DFT results

Calculations on ZnY3N [Pmmm, orthorhombic] (using the MgY3N cell parameters) with r2SCAN+SOC yield an electronic density of states near the Fermi level (within about 0.2 eV) of 0.657 states/eV per atom.